[ωB97M-V/SMD//B3LYP-D4 with 12 explicit outer waters] [La(C2H7O7P2)(H2O)7]²⁺ complex in water, capped square antiprismatic, singlet, ligand bound by 2 phosphoryl O, protonated at alcohol O and phosphoryl O ×3; ligand, in any protonation state: 1-hydroxyethane-1,1-diphosphonate: summed IAO partial charge of the outer waters = 0.49 e
[ωB97M-V/SMD//B3LYP-D4 with 12 explicit outer waters] [Ce(C3H2O4)2(OH)(H2O)2]²⁻ in aqueous solution, pentagonal bipyramidal, doublet, ligand bound by 4 carboxyl O; ligand, in any protonation state: malonate: summed IAO partial charge of the outer waters = -0.58 e
[ωB97M-V/SMD//B3LYP-D4 with 12 explicit outer waters] aqueous [VO(C6H4O2)(OH)2]⁻, square pyramidal, singlet, ligand bound by 2 phenolic O; ligand, in any protonation state: catecholate: summed IAO partial charge of the outer waters = -0.21 e
[ωB97M-V/SMD//B3LYP-D4 with 12 explicit outer waters] aqueous [Sr(NH2OH)(OH)(H2O)6]⁺, dodecahedral, singlet, ligand bound by 1 amine N, protonated at O on N; ligand, in any protonation state: hydroxylamine: summed IAO partial charge of the outer waters = 0.24 e